DFT results

Q: What does PBEsol give for Cs5 F2 H3 (#12) (+2.4% biaxial strain in the (001) plane)?
A: The energy relative to the unstrained cell is 2.935 meV/atom and the mean in-plane stress, positive in tension is 0.664 GPa.

Q: What does PET-OMAD-S (machine-learned potential) give for Ca1 Hg1 O2 (#166) (+4.5% uniaxial strain along [11-20])?
A: The energy relative to the unstrained cell is 7.623 meV/atom and the uniaxial stress, positive in tension is 3.062 GPa.